With RPBE//r2SCAN+rVV10, we obtain for the etch step (*Si)(*SiH)2Si• + COF2(g) → (*Si)(*SiH)2SiF + COF(g) (the dangling bond taking F from COF2) on Si(110) with a single hydrogen atom chemisorbed on each first-layer silicon atom (lateral cell size: 1.25 nm²) (remark: not checked against measurements) an adsorption energy ΔE_ads of the unreacted species (more negative = more strongly bound) of 0.08 eV, a ΔE (separated reactants → separated products) of -0.45 eV, an energy of the adsorbed products relative to the separated reactants of -0.37 eV and a desorption energy E_des of the volatile product of -0.08 eV.
With RPBE, we obtain for an ordinary Si–O bond near the interface between the SiO2 film and the polar surfaces of 4H-SiC (0.1 Å into the amorphous SiO2 from interface 1, the Si face, (0001), of 4H-SiC against SiO2, total charge 0, reaction: Si-O + H2O → Si-OH + H-O) (remark: one path at one site in one model; the bonds that change differ from those named; the climb out of an intermediate well exceeds this barrier; more than one step, with one saddle converged; not checked against measurements) a backward barrier of 0.04 eV.
Calculations on the dissociation of adsorbed Si3H8 into adsorbed SiH3SiHSiH3 and H on I-covered, Si-terminated tetragonal MoSi2(112) (5.6 I nm⁻²) (periodic surface cell of 1.24 square nanometres) with RPBE//rev-vdW-DF2 (remark: the surface itself rearranges; the layer rearranges into a higher form than its reference, and a lower one may exist; the barrier may be far too high, as the path may not begin at the reactant's lowest pose; the search may have missed a lower arrangement of the layer) yield a reverse barrier height, E_b,rev, from products at infinite separation on the surface of 1.29 eV.
Calculations on an In atom (neighbours O at 2.11, 2.17, 2.23, 2.26, 2.38 and 2.61 Å; H at 1.86 Å; nearest metal Ga at 3.00 Å; 1.86 Å from the defect) at an O vacancy with one H 2.6 Å away (charge -1; as H on metal; the missing O was bonded to 2 In and 1 Ga; the metals nearest to the vacant site are In at 1.4 Å, In at 1.9 Å, Ga at 2.2 Å, In at 3.4 Å and In at 3.4 Å) in In-Ga-O in the amorphous phase (In:Ga at. ratio 2:1) with r2SCAN ΔSCF (remark: not checked against measurements; a learned potential made the glass; metals trap two of the electrons, and in HSE06 such forms are almost never as stable as charge +1; without the cell's charged background, about 0.2 eV higher per unit of positive charge) yield an In 3d chemical shift in binding energy, referenced to the average of all In sites in the defect-free film of -0.42 eV.
Calculations on I_As in zinc blende BAs with DFT-HSE06 yield a ZPL energy for hole capture by the +1 charge state of 0.97 eV, a d_FC (hole capture, initial charge state +1) of 0.24 eV, a mean energy of the phonons coupled to hole capture by a centre of charge +1 of 65 meV, a lower bound on the electron–phonon coupling strength (Huang–Rhys S) for hole capture at defect charge +1 of 3.6, a classical barrier for nonradiative hole capture in charge state +1 of 0.56 eV and an emission peak energy for radiative hole capture in charge state +1 of 0.73 eV.
Calculations on the recoil ejection of Mo from the surface of N/Mo(100) at a coverage of 7.6 atoms/nm² (outward normal recoil of Mo (9 Mo-Mo, 4 Mo-N surface bonds, depth 0.35 Å below the top atom), cell area 0.79 nm², 0 K) with r2SCAN molecular dynamics (remark: this method missed its lab check on differences between elements' cohesive energies) yield a threshold recoil energy E_th of 7.65 eV and a ratio of the recoil energy threshold to the removal energy with atoms held fixed of 1.02.
With rev-vdW-DF2, we obtain for Cl diffusion along the coincidence interface of Cu(111) with two sheets of graphene (commensurate 12:13 surface cells, θ = 16.1°, ε(graphene) = -1.5%, -1.5%) (remark: the same calculation in r2SCAN missed its lab check; an idealized interface) an activation energy for migration of the Cl–vacancy pair on Cu sites along [-101] of 0.71 eV, an activation energy for migration of the Cl–vacancy pair on Cu sites along [1-21] of 0.71 eV, a barrier to chlorine migration by an interstitial or interstitialcy mechanism along [-101] of 0.23 eV and a barrier to chlorine migration by an interstitial or interstitialcy mechanism along [1-21] of 0.23 eV.
Calculations on Nb segregant at the Ta-terminated Rh(111)/WC-type TaN(0001) coincidence interface (most compressed Rh site substituted (one solute per 1.00 nm²), 16:13 commensurate cells, misorientation 13.9°, TaN strains 1.5% and 1.5%) with DFT-r2SCAN (remark: not checked against measurements; an idealized interface, with no sites tried inside the TaN) yield a ΔE_seg (bulk Rh substitutional reference, negative = exothermic segregation) of 0.34 eV.